| Compound | Theory | Specific resistance [fΩ m²] |
|---|---|---|
| Σ27(115) CSL boundary in copper with O substituted for the tightly packed Cu atom | LDA (SIESTA, on a learned potential's structure, single-ζ) | 1.008 |